Computed values

| compound | symmetry | case | functional | remark | result |
|---|---|---|---|---|---|
| 4H-SiC | P6₃mc, No. 186 | point defect Mn_Si, 4H polytype, charge 0, spin 3/2, on the hexagonal site of Si, about C3v symmetry, nucleus: C with 4 Si at 1.88 to 1.89 Å, 4.77 Å from the atom with the most spin, mean of 3 alike | DD-PBE0 on HSE06 geometries | may be spin-contaminated | ¹³C Fermi contact term a 2.38 MHz; ¹³C anisotropic hyperfine parameter b (A∥ = a + 2b) 0.29 MHz; atomic spin population (Voronoi partitioning) 0.004 electrons |
| C | Fd-3m | Al on C's site, charge +1, spin 1, about C3v symmetry, nucleus: C with 4 C at 1.49 to 1.56 Å, 1.49 Å from the atom with the most spin, mean of 3 alike | HSE06 | probably depends on the cell's size | ¹³C Fermi contact term a -4.74 MHz; ¹³C anisotropic hyperfine parameter b (A∥ = a + 2b) 1.31 MHz; atomic spin population (Voronoi partitioning) 0.011 electrons; s-orbital spin population in the atom's PAW sphere -0.001 electrons; integrated p spin density inside the atomic PAW sphere 0.006 electrons |